| Compound | Space group | Case | Theory | Remark | Quadrupole coupling constant of ⁶⁷Zn [MHz] | Atomic spin population (Voronoi partitioning) [electrons] |
|---|---|---|---|---|---|---|
| InGaZnO4 (IGZO) | P2/m | Zn_Ga–N_O, Ga and Zn ordered in rows, charge +1, spin 1/2, on the O site with 2 Ga and 2 Zn at a mean 1.99 Å, about Cs symmetry, nucleus: Zn with 4 O at 1.91 to 2.01 Å, part of the defect, 3.16 Å from the atom with the most spin | DD-PBE0 on HSE06 geometries | this charge is never the stable one | 10.3 | 0.000 |
| wurtzite ZnO | P63mc | vacancy of O next to a vacancy of O, charge +1, spin 1/2, about C1 symmetry, nucleus: Zn with 3 O at 1.93 Å, 3.3 Å from the atom with the most spin | r²SCAN on HSE06 geometries | this charge is never the stable one | 44.5 | 0.150 |